DFT results

Formula	Symmetry	Theory	Result
monoclinic KBeSbSe₃	P2₁/m	r²SCAN+rVV10	⟨q_Bader⟩(K) 0.81 e; ⟨q_Bader⟩(Be) 1.63 e; ⟨q_Bader⟩(Sb) 1.08 e; ⟨q_Bader⟩(Se) -1.17 e
W₂Co₃Si Laves phase	-	DFT (r2SCAN)	magnetic moment per atom 0.13 μ_B/atom
monoclinic CrCo₅	C2/m	DFT (r2SCAN)	ρλ product along the least favorable axis 9.29 ×10⁻¹⁶ Ω m²; spin polarization of the current 0.0 %
triclinic In₅Ga₂	P1̄	DFT (r2SCAN)	density of states at the Fermi level 0.38 per eV per atom